Crystal, Symmetry, System, Method, Result
ZnCu₆Ni, "P4/mmm, no. 123", "V_Zn×, 32-atom cell", AM05, density of states N(E) averaged over approximately E_F ± 0.4 eV 0.394 states/eV per atom
V2Pt2SSe7, Pm, "neutral Se vacancy (site 1 of 7), 24-atom cell", rVV10, density of states N(E) averaged over approximately E_F ± 0.4 eV 0.481 states/eV per atom; spin polarisation near the Fermi level 36.89 %; total spin moment per cell 2.045 μB; maximum site-projected spin moment 0.945 μB
huntite-type Al₃EuB₄O₁₂, -, -, PBEsol, density of states N(E) averaged over approximately E_F ± 0.4 eV 0.464 states/eV per atom; spin polarisation near the Fermi level 85.35 %; maximum site-projected spin moment 6.090 μB
2H-NbTe₂, -, -, LDA, density of states N(E) averaged over approximately E_F ± 0.4 eV 0.786 states/eV per atom
Pd₃Co₅, "I4/mmm, no. 139", "V_Co× (next to 8 Co and 4 Pd), 32-atom cell", PBEsol, density of states N(E) averaged over approximately E_F ± 0.4 eV 1.155 states/eV per atom; spin polarisation near the Fermi level -71.57 %; total spin moment per cell 38.3 μB; maximum site-projected spin moment 1.907 μB
Sc3HfSn2C2, P3m1, "neutral Sc vacancy (site 3 of 3), 32-atom cell", HSE06, density of states N(E) averaged over approximately E_F ± 0.4 eV 0.285 states/eV per atom
ZnCa₄Sr₃, "P4/mmm, no. 123", -, r2SCAN+D3(BJ)-ATM, density of states N(E) averaged over approximately E_F ± 0.4 eV 1.091 states/eV per atom
PtTe, "R3̄m, no. 166", "Pt-site vanadium, 1 in 14", r2SCAN, density of states N(E) averaged over approximately E_F ± 0.4 eV 0.459 states/eV per atom
HfNb3Mo2N6, P3m1, "W substituting for Mo (site 2 of 2), 1 in 8", HSE06, density of states N(E) averaged over approximately E_F ± 0.4 eV 0.305 states/eV per atom
PdMg₅, "P4/mmm, no. 123", -, HSE06, density of states N(E) averaged over approximately E_F ± 0.4 eV 0.304 states/eV per atom
Ni₃NbCa₂As₄, "C222, no. 21", "P_As (site 3 of 3), 1 in 12", PBEsol, density of states N(E) averaged over approximately E_F ± 0.4 eV 0.486 states/eV per atom
HgPd₅Se, "P4/mmm, no. 123", "Pdᵢ×, 28-atom cell", PBEsol, density of states N(E) averaged over approximately E_F ± 0.4 eV 0.479 states/eV per atom